At the r²SCAN+SOC level, a neutral Hg interstitial in Cd5Hg3Se6Te2 (P1) (32-atom cell, from the pure elements) (remark: doubtful: it includes the strain energy of another functional's geometry) shows a formation energy of 1.76 eV.
According to HSE06, the neutral point defect V_P in In3PAs2 (P-3m1) (24-atom supercell, referenced to the pure elements) (remark: doubtful: it includes the strain energy of another functional's geometry) has a formation energy of 0.18 eV.
At the r²SCAN level, the neutral point defect V_Mn (site 2 of 2) in Mn2YSi (R3m) (32-atom supercell, referenced to the pure elements) (remark: doubtful) shows a formation energy of -2.77 eV.
According to HSE06, the neutral point defect C_i in Rh6WV (P-6m2) (24-atom supercell, referenced to the pure elements) (remark: doubtful: it includes the strain energy of another functional's geometry) has a formation energy of 1.50 eV.